DFT results

DFT (r2SCAN) predicts that VCo (space group Pm-3m, cubic) has a Young's modulus of 269 GPa.
r²SCAN+rVV10 gives AgCuZnSnTe4 (space group I-4, tetragonal) a Young's modulus of 52 GPa.
r²SCAN+rVV10 gives GaAlAsP (space group R3m, rhombohedral) a Young's modulus of 125 GPa.
DFT (r2SCAN) predicts that orthorhombic SrCuO2 has a Young's modulus of 125 GPa.